Within HSE06, an O vacancy near the interface of amorphous Al2O3 on amorphous InGa3Zn2O8 (4.9 Å into the amorphous InGa3Zn2O8 from interface 1, at a site bonded to 1 Ga + 1 In + 1 Zn) (remark: one site in one model; the glass itself may hold the carrier; a lower structure may be missing; this method missed its lab check) is found to have a transition level above valence band of amorphous InGa3Zn2O8 (+2/0) of 2.71 eV, a transition level below conduction band of amorphous InGa3Zn2O8 (+2/0) of 0.15 eV, a transition level above valence band of amorphous Al2O3 (+2/0) of 2.48 eV and a transition level below conduction band of amorphous Al2O3 (+2/0) of 2.96 eV.
Within r2SCAN, near-interface oxygen vacancy in a-HfO2/a-InGa3Zn2O8 (5.0 Å into the amorphous InGa3Zn2O8 from interface 2, at a site bonded to 2 Ga + 1 In) (remark: one site in one model; one charge is only metastable; the glass itself may hold the carrier; a nearby site is lower; a lower state of another sort isn't counted; includes a wider rearrangement of the stack; not converged with the cell's size; a lower structure may be missing; the same calculation in HSE06 missed its lab check) is found to have a transition level above valence band of amorphous InGa3Zn2O8 (+2/0) of 2.07 eV.